With r2SCAN+rVV10, we obtain for FrTlH (#166) a percentage of solar radiation absorbed by an opaque slab of 61 %, a daylight transmittance of a 10 nm film of 55 %, a spectral extent of optical hyperbolicity of 0.00 eV and an absorptive part ε_2 of the interband dielectric function averaged from 800 to 2500 nm of 15.
Calculations on NaCuZrTeSe2 (#63) with r2SCAN yield a percentage of solar radiation absorbed by an opaque slab of 65 %, a daylight transmittance of a 10 nm film of 38 %, a spectral extent of optical hyperbolicity of 0.00 eV and an absorptive part ε_2 of the interband dielectric function averaged from 800 to 2500 nm of 2.3.
Calculations on YMn2CP (#63) with r2SCAN yield a percentage of solar radiation absorbed by an opaque slab of 49 %, a daylight transmittance of a 10 nm film of 28 %, a spectral extent of optical hyperbolicity of 0.00 eV and an absorptive part ε_2 of the interband dielectric function averaged from 800 to 2500 nm of 30.
With r2SCAN, we obtain for Sr7Sn3N2 (#65) a percentage of solar radiation absorbed by an opaque slab of 62 %, a daylight transmittance of a 10 nm film of 39 %, a spectral extent of optical hyperbolicity of 0.00 eV and an absorptive part ε_2 of the interband dielectric function averaged from 800 to 2500 nm of 7.5.
Calculations on YCoZn4 (F-43m) with r2SCAN yield a percentage of solar radiation absorbed by an opaque slab of 40 %, a daylight transmittance of a 10 nm film of 14 % and an absorptive part ε_2 of the interband dielectric function averaged from 800 to 2500 nm of 36.
With r2SCAN, we obtain for Y2Cu2P3 (#12) a percentage of solar radiation absorbed by an opaque slab of 56 %, a daylight transmittance of a 10 nm film of 27 %, a spectral extent of optical hyperbolicity of 0.00 eV and an absorptive part ε_2 of the interband dielectric function averaged from 800 to 2500 nm of 13.
With r2SCAN, we obtain for YNbAl4 (#216) a percentage of solar radiation absorbed by an opaque slab of 44 %, a daylight transmittance of a 10 nm film of 15 % and an absorptive part ε_2 of the interband dielectric function averaged from 800 to 2500 nm of 31.
With r2SCAN, we obtain for LaTiAsO2 (#63) a percentage of solar radiation absorbed by an opaque slab of 65 %, a daylight transmittance of a 10 nm film of 49 %, a spectral extent of optical hyperbolicity of 0.00 eV and an absorptive part ε_2 of the interband dielectric function averaged from 800 to 2500 nm of 8.7.